Computed values

Calculations on a C_3≡Si• defect near the interface of SiO₂ on the polar faces of 4H-SiC (0.8 Å into the 4H-SiC from interface 1, the Si face, (0001), of 4H-SiC against SiO2, total charge 0, reaction: Si• + HCl → Si-Cl + H) with r²SCAN (remark: one path at one site in one model; the released atom ends up bonded, not free; not checked against measurements) yield a reverse activation energy of 2.43 eV.
With r²SCAN, we obtain for Al_Cu at the (111) intrinsic stacking fault in copper (Cu) (space group No. 225) (remark: not checked against measurements) a ΔE_seg (site adjacent to the fault plane, nearest position, negative = segregation favored) of -0.064 eV.